Calculated properties

compound	symmetry	case	method	remark	result
CoSi2	Fm-3m	free-standing 0.71 nm thick (100) film, 5 atomic layers, both faces Si-terminated, with 7.1 N atoms/nm² adsorbed in an ordered layer on the top face, 300 K, current along [011], by projection on atomic spheres	r2SCAN meta-GGA	-	proportion of the total ballistic conductance G_bal in the nitrogen adlayer 2.3 %; layer-resolved ballistic conductance fraction (layer 1 from the top, Si plane) 4.6 %; layer-resolved ballistic conductance fraction (layer 2 from the top, Co plane) 16.7 %; layer-resolved ballistic conductance fraction (layer 3 from the top, Si plane) 6.2 %; layer-resolved ballistic conductance fraction (layer 4 from the top, Co plane) 44.1 %; layer-resolved ballistic conductance fraction (layer 5 from the top, Si plane) 26.1 %
zirconium mononitride	#225	freestanding (100) thin film (t = 1.15 nm), 5 atomic layers, 300 K, current along [011], by projection on atomic spheres	r2SCAN meta-GGA	-	fraction of the ballistic conductance carried by layer 1 from the top (Zr/N) 19.4 %; fraction of the ballistic conductance carried by layer 2 from the top (Zr/N) 21.5 %; fraction of the ballistic conductance carried by layer 3 from the top (Zr/N) 18.2 %
WC	P-6m2	free-standing 4.97 nm thick (0001) film, 35 atomic layers, both faces W-terminated, 300 K, current along [11-20], by projection on atomic spheres	r2SCAN meta-GGA	-	layer-resolved ballistic conductance fraction (layer 1 from the top, W plane) 10.5 %; layer-resolved ballistic conductance fraction (layer 2 from the top, C plane) 1.2 %; layer-resolved ballistic conductance fraction (layer 3 from the top, W plane) 4.2 %; layer-resolved ballistic conductance fraction (layer 4 from the top, C plane) 0.6 %; layer-resolved ballistic conductance fraction (layer 5 from the top, W plane) 3.7 %; layer-resolved ballistic conductance fraction (layer 6 from the top, C plane) 0.6 %
Pt	Fm-3m	free-standing 0.9 nm thick (111) film, 4 atomic layers, 300 K, current along [10-1], by projection on atomic spheres	DFT (PBEsol)	-	relative contribution of atomic layer 1 from the top to the ballistic conductance 23.7 %; relative contribution of atomic layer 2 from the top to the ballistic conductance 26.3 %
tantalum phosphide	#109	freestanding (001) thin film (t = 2.28 nm), 16 atomic layers, unlike faces with the top one Ta-terminated, 300 K, current along the more conductive in-plane <100> axis, by projection on atomic spheres	r2SCAN meta-GGA	magnetic here, unlike the bulk, perhaps spuriously; functionals differ widely on its moments	layer-resolved ballistic conductance fraction (layer 13 from the top, Ta plane) 8.2 %; layer-resolved ballistic conductance fraction (layer 14 from the top, P plane) 1.6 %; layer-resolved ballistic conductance fraction (layer 15 from the top, Ta plane) 11.5 %; layer-resolved ballistic conductance fraction (layer 16 from the top, P plane) 7.2 %
Cu	Fm-3m	free-standing 0.76 nm thick (110) film, 6 atomic layers, with 5.5 H atoms/nm² adsorbed in an ordered layer on the top face, 300 K, current along [1-10], by projection on atomic spheres	r2SCAN meta-GGA	-	proportion of the total ballistic conductance G_bal in the hydrogen adlayer 0.4 %; relative contribution of atomic layer 1 from the top to the ballistic conductance 15.7 %; relative contribution of atomic layer 2 from the top to the ballistic conductance 17.1 %; relative contribution of atomic layer 3 from the top to the ballistic conductance 17.1 %; relative contribution of atomic layer 4 from the top to the ballistic conductance 17.2 %; relative contribution of atomic layer 5 from the top to the ballistic conductance 16.4 %
nickel monosilicide	#62	freestanding (001) thin film (t = 0.84 nm), 12 atomic layers, both faces Si-terminated and cut 0.59 Å above the next Ni layer, with 5.9 O atoms/nm² adsorbed in an ordered layer on the top face, 300 K, current along [010], by projection on atomic spheres	r2SCAN meta-GGA	-	layer-resolved ballistic conductance fraction (layer 12 from the top, Si plane) 7.4 %
ruthenium aluminide	#221	freestanding (110) thin film (t = 2.95 nm), 14 atomic layers, with 7.9 N atoms/nm² adsorbed in an ordered layer on the top face, 300 K, current along [001], by projection on atomic spheres	r2SCAN meta-GGA	magnetic here, unlike the bulk, perhaps spuriously; functionals differ widely on its moments	fraction of the ballistic conductance carried by layer 12 from the top (Al/Ru) 7.1 %; fraction of the ballistic conductance carried by layer 13 from the top (Al/Ru) 7.1 %; fraction of the ballistic conductance carried by layer 14 from the top (Al/Ru) 7.7 %
molybdenum	#229	unsupported Ø 1.01 nm nanowire with [100] axial orientation, made, 16 atoms per repeat, 300 K, current along the wire, by projection on atomic spheres	r2SCAN meta-GGA	-	proportion of the total ballistic conductance G_bal on atoms with reduced coordination 85.0 %
PtAl	#198	freestanding (111) thin film (t = 1.13 nm), 16 atomic layers, unlike faces with the top one Pt-terminated and cut 0.87 Å above the next Al layer, 300 K, current along [10-1], by projection on atomic spheres	r2SCAN meta-GGA	-	layer-resolved ballistic conductance fraction (layer 7 from the top, Pt plane) 14.0 %; layer-resolved ballistic conductance fraction (layer 8 from the top, Al plane) 0.5 %; layer-resolved ballistic conductance fraction (layer 9 from the top, Pt plane) 4.7 %; layer-resolved ballistic conductance fraction (layer 10 from the top, Al plane) 1.9 %; layer-resolved ballistic conductance fraction (layer 11 from the top, Pt plane) 14.5 %; layer-resolved ballistic conductance fraction (layer 12 from the top, Al plane) 0.9 %
molybdenum phosphide	#187	freestanding (112̄0) thin film (t = 1.78 nm), 11 atomic layers, 300 K, current along [0001], by projection on atomic spheres	r2SCAN meta-GGA	magnetic here, unlike the bulk, perhaps spuriously; functionals differ widely on its moments	fraction of the ballistic conductance carried by layer 1 from the top (Mo/P) 12.0 %; fraction of the ballistic conductance carried by layer 2 from the top (Mo/P) 8.8 %; fraction of the ballistic conductance carried by layer 3 from the top (Mo/P) 7.5 %; fraction of the ballistic conductance carried by layer 4 from the top (Mo/P) 9.4 %; fraction of the ballistic conductance carried by layer 5 from the top (Mo/P) 8.7 %; fraction of the ballistic conductance carried by layer 6 from the top (Mo/P) 7.2 %
rhodium aluminide	#221	freestanding (110) thin film (t = 1.05 nm), 5 atomic layers, with 8 N atoms/nm² adsorbed in an ordered layer on the top face, 300 K, current along [001], by projection on atomic spheres	r2SCAN meta-GGA	magnetic here, unlike the bulk, perhaps spuriously; functionals differ widely on its moments; the adsorbed layer is unstable against desorbing as molecules	proportion of the total ballistic conductance G_bal in the nitrogen adlayer 8.2 %; fraction of the ballistic conductance carried by layer 1 from the top (Al/Rh) 23.6 %; fraction of the ballistic conductance carried by layer 2 from the top (Al/Rh) 13.5 %; fraction of the ballistic conductance carried by layer 3 from the top (Al/Rh) 11.4 %; fraction of the ballistic conductance carried by layer 4 from the top (Al/Rh) 15.7 %; fraction of the ballistic conductance carried by layer 5 from the top (Al/Rh) 27.6 %
iridium	#225	freestanding (110) thin film (t = 1.09 nm), 8 atomic layers, with 9.5 Cl atoms/nm² adsorbed in an ordered layer on the top face, 300 K, current along [1-10], by projection on atomic spheres	r2SCAN meta-GGA	magnetic here, unlike the bulk, perhaps spuriously; functionals differ widely on its moments; the adsorbed atoms are so close that they probably repel and overlap	relative contribution of atomic layer 6 from the top to the ballistic conductance 9.1 %; relative contribution of atomic layer 7 from the top to the ballistic conductance 13.0 %; relative contribution of atomic layer 8 from the top to the ballistic conductance 15.6 %
copper dialuminide	#140	freestanding (110) thin film (t = 1.98 nm), 19 atomic layers, both faces Al-terminated and cut 0.77 Å above the next Cu layer, 300 K, current along [001], by projection on atomic spheres	r2SCAN meta-GGA	-	layer-resolved ballistic conductance fraction (layer 7 from the top, Al plane) 2.3 %; layer-resolved ballistic conductance fraction (layer 8 from the top, Al plane) 4.5 %; layer-resolved ballistic conductance fraction (layer 9 from the top, Al plane) 2.3 %; layer-resolved ballistic conductance fraction (layer 10 from the top, Cu plane) 11.4 %
molybdenum disilicide	#139	freestanding (001) thin film (t = 1.95 nm), 15 atomic layers, both faces Si-terminated and cut 1.29 Å above the next Mo layer, 300 K, current along [010], by projection on atomic spheres	r2SCAN meta-GGA	-	layer-resolved ballistic conductance fraction (layer 7 from the top, Si plane) 0.4 %; layer-resolved ballistic conductance fraction (layer 8 from the top, Mo plane) 9.2 %
nickel monoaluminide	#221	freestanding (110) thin film (t = 1.21 nm), 6 atomic layers, with 8.6 N atoms/nm² adsorbed in an ordered layer on the top face, 300 K, current along [001], by projection on atomic spheres	r2SCAN meta-GGA	the adsorbed layer is unstable against desorbing as molecules	proportion of the total ballistic conductance G_bal in the nitrogen adlayer 5.6 %; fraction of the ballistic conductance carried by layer 1 from the top (Al/Ni) 16.1 %; fraction of the ballistic conductance carried by layer 2 from the top (Al/Ni) 14.5 %; fraction of the ballistic conductance carried by layer 3 from the top (Al/Ni) 14.6 %; fraction of the ballistic conductance carried by layer 4 from the top (Al/Ni) 15.4 %; fraction of the ballistic conductance carried by layer 5 from the top (Al/Ni) 16.4 %